Computed values

crystal & case & functional & remark & Al 2p3/2 BE shift from the substrate signal [eV] & Al 2p3/2 BE shift from the substrate line (initial-state part only) [eV] & final-state contribution to the Al 2p3/2 core-level shift relative to the substrate peak [eV] \\
\hline
hydroxylated α-Al2O3(0001), with 15.3 bridging OH per nm² & Al atom (bonded to 3 O and Al of the surface) of the adsorbed product of the step O-H* + (O)2AlCl* → (O)3Al* + HCl (earlier: AlCl3 monomer binds at O-H and loses Cl as HCl, then the grafted group loses Cl as HCl to another O-H), coverage 0.73 per nm² & r²SCAN ΔSCF on r²SCAN+rVV10 geometries & its lab check passed, but had no case like this; the product may have lower forms & -0.09 & -0.35 & 0.26 \\